When Ba2SbNbO6 (C2/m) is calculated with hybrid DFT (HSE06) (remark: doubtful), the direction-averaged hole mass m_h (harmonic mean) is 0.317 m0.
When ordered Na1.5Li1.5H2At (C222) is calculated with r2SCAN+D3(BJ), the direction-averaged hole mass m_h (harmonic mean) is 0.726 m0 and the energy of mixing ΔE_mix (reference states: Na3H2At and Li3H2At, both in space group I4/mmm) is -2.133 meV atom⁻¹.
When MgZnCdO3 (P1) is calculated with r2SCAN+D4, the direction-averaged hole mass m_h (harmonic mean) is 0.801 m0.
When CuAgZnSiTe4 (I-4) is calculated with DFT (r2SCAN), the direction-averaged hole mass m_h (harmonic mean) is 0.180 m0.
We ran r2SCAN+D3(BJ)-ATM on Sr3Y2O6 (I4/mmm) and found that its direction-averaged hole mass m_h (harmonic mean) is 1.429 m0.
When AuSbSe2 (R-3m) is calculated with MGGAC, the direction-averaged hole mass m_h (harmonic mean) is 0.589 m0.
When Ba2TeCl2 (P-3m1) is calculated with DFT (r2SCAN) (remark: doubtful), the direction-averaged hole mass m_h (harmonic mean) is 1.756 m0.
When Cs2PdPt2Se4 (Fmmm) is calculated with DFT (PBEsol), the direction-averaged hole mass m_h (harmonic mean) is 0.835 m0, the isotropic shear modulus μ (Hill approximation) is 8.32 GPa, the Young's modulus (Voigt–Reuss–Hill average) is 21.99 GPa, the maximum phonon frequency at Γ (simulation cell) is 245.3 1/cm, the energy of mixing ΔE_mix (reference states: Cs2Pt3Se4 and Cs2Pd3Se4, both in space group Fmmm) is -3.82 meV atom⁻¹ and the Poisson's ratio (Hill) is 0.322.
We ran DFT (LDA) on ordered Mg0.5Cd0.25Zn0.25Te0.5Se0.5 (Pmm2) (remark: doubtful) and found that its direction-averaged hole mass m_h (harmonic mean) is 0.302 m0.
When Ca2Ga4Se7S (Pm) is calculated with DFT (PBEsol) (remark: doubtful), the direction-averaged hole mass m_h (harmonic mean) is 0.596 m0.
When BeHgCd2S4 (R3m) is calculated with r2SCAN+rVV10+SOC, the direction-averaged hole mass m_h (harmonic mean) is 0.383 m0.
When Cs2SnH6 (P-3m1) is calculated with DFT (PBEsol) (remark: doubtful), the direction-averaged hole mass m_h (harmonic mean) is 0.979 m0.
When Na3PSe3S (R3m) is calculated with DFT (r2SCAN), the direction-averaged hole mass m_h (harmonic mean) is 0.763 m0.
We ran DFT (PBEsol) on Sc5CuS8 (F-43m) and found that its direction-averaged hole mass m_h (harmonic mean) is 0.961 m0, its isotropic shear modulus μ (Hill approximation) is 24.34 GPa, its Young's modulus (Voigt–Reuss–Hill average) is 66.45 GPa, its single-crystal elastic constant C11 is 104.7 GPa and its single-crystal elastic constant C12 is 70.91 GPa.
When CaAlInO4 (P21/m) is calculated with hybrid DFT (HSE06) (remark: doubtful), the direction-averaged hole mass m_h (harmonic mean) is 1.879 m0.
We ran DFT (PBEsol) on ordered Cs0.25Rb0.75Sr0.5Ca0.5As (Fmm2) and found that its direction-averaged hole mass m_h (harmonic mean) is 0.830 m0, its isotropic shear modulus μ (Hill approximation) is 9.29 GPa, its Young's modulus (Voigt–Reuss–Hill average) is 24.24 GPa, its maximum phonon frequency at Γ (simulation cell) is 203.6 1/cm, its energy of mixing ΔE_mix (reference states: Rb2SrCaAs2 and Cs2SrCaAs2, both in space group P-4m2) is 1.156 meV atom⁻¹ and its Poisson's ratio (Hill) is 0.305.